Li$_{2}$SrSnTe$_{4}$ (space group I-42m) was studied in DFT (LDA), where its enthalpy of formation equals -0.9 eV per atom.
Within hybrid DFT (HSE06), SrCaHf$_{2}$N$_{4}$ (space group P4mm) is found to have an enthalpy of formation of -1.4 eV per atom.